Computed values

bare monoclinic HfO2(-111), C atom (bonded to N and 2 C; one of 2 alike) of intact adsorbed benzotriazole, coverage 0.76 per nm² / HSE06 ΔSCF on r²SCAN+rVV10 geometries (remark: its lab check passed, but had no case like this; at best metastable, as a reacted form is lower) / binding energy Eb of the carbon 1s level with respect to the vacuum level of the surface without adsorbates (calibrated to one measured line) 292.06 eV
α-cristobalite SiO2(101) surface with 2.4 OSi(CH3)3 and 2.4 OH groups per nm², C atom (in a molecule with no bond to the surface; bonded to 3 H and O; C-O 1.39 Å; one of 3 alike) of intact adsorbed Hf(OMe)4, θ = 0.61 nm⁻² / HSE06 ΔSCF on r²SCAN+rVV10 geometries (remark: its lab check passed, but had no case like this; one of several forms of this termination) / binding energy Eb of the carbon 1s level with respect to the vacuum level of the surface without adsorbates (calibrated to one measured line) 291.56 eV